Computed values

MgNpTiO6 [#102] | r²SCAN | atomic volume 11.7 Å3/atom